compound	space group	system	theory	remark	result
MoSTe	Cm	+3% strain applied along the [001] axis	PBE0@PBE	-	theoretical E_g^dir 2.012 eV
chromium arsenate	I-4	-	DFT-r2SCAN	-	net spin moment 0.5 μ_B/atom
tetragonal bilayer strontium ruthenate	-	-1% strain applied along the [100] axis	DFT-PBE	doubtful	strain energy per atom 1.364 meV per atom
spinel cadmium chromite	Fd-3m	FM spin arrangement	PBE+U	-	highest spin moment of any atom 2.868 μ_B
chromium disulfide	Fd-3m	-	DFT (LDA)	-	net spin moment 0.7 μ_B/atom
GeTiO₃	P4mm	-	DFT-PBE	-	formation energy from the elements -2.2 eV/atom
SnCuAg₂	Pmn2₁	-3.6% (001) biaxial strain, out-of-plane dimension fixed	PET-MAD-S 1.6 (machine-learned potential)	-	strain energy per atom 31.35 meV per atom; mean biaxial stress (tension positive) -8.951 GPa
BaSrZrTiO6	P4/n	-	DFT-PBEsol	-	energy difference ΔE with respect to the I-4 ordered configuration -3.249 meV per atom